First-principles data

Compound, Space group, System, Functional, Remark, Result
thortveitite (Sc2Si2O7), C2/m, -, rev-vdW-DF2, -, hole effective mass m_h* harmonically averaged over directions 3.260 m₀
ordered LuGa0.5Al0.5O3, P-6m2, -, LDA, -, hole effective mass m_h* harmonically averaged over directions 1.169 m₀
magnesium zinc oxide (MgZn5O6), R3, +2% biaxial strain in the (0001) plane, PBEsol, -, hole effective mass m_h* harmonically averaged over directions 0.561 m₀; energy relative to the unstrained structure 5.704 meV atom⁻¹; mean in-plane normal stress in the tension-positive convention 3.913 GPa
RbBSe3, P2_1/c, -0.8% biaxial strain in the (100) plane, r2SCAN, -, hole effective mass m_h* harmonically averaged over directions 1.136 m₀; energy relative to the unstrained structure 0.541 meV atom⁻¹; mean in-plane normal stress in the tension-positive convention -0.365 GPa
ordered Ba0.5Sr0.5HfO3, P4/mmm, +6.75% shear strain between [001] and [110], PBE, -, hole effective mass m_h* harmonically averaged over directions 1.363 m₀; energy relative to the unstrained structure 17.62 meV atom⁻¹; shear stress 5.793 GPa
ZrPCl, P-4m2, at 1 GPa, vdW-DF-cx, -, hole effective mass m_h* harmonically averaged over directions 0.991 m₀
h-boron nitride, P6_3/mmc, +2% uniaxial strain along [0001], LDA, doubtful, hole effective mass m_h* harmonically averaged over directions 0.962 m₀
NaAsSeTe, R3m, -, WC, doubtful, hole effective mass m_h* harmonically averaged over directions 0.493 m₀
GaBN2, R3m, -, LDA (VWN), -, hole effective mass m_h* harmonically averaged over directions 0.583 m₀
potassium sodium selenide (K5NaSe3), P-62m, on the lattice of Rb5NaSe3, r2SCAN, doubtful, hole effective mass m_h* harmonically averaged over directions 2.040 m₀
zinc tin oxide (ZnSnO2), Pmm2, -, PBE+D3(BJ), doubtful, hole effective mass m_h* harmonically averaged over directions 1.494 m₀
beta-quartz germanium oxide, P6_222, -, LDA, doubtful, hole effective mass m_h* harmonically averaged over directions 3.056 m₀